Calculated properties

SrNi4O8 (R-3m), share: 17 / HSE06 with 17% exact exchange / band gap by HSE06 with 17% exact exchange: 1.04 eV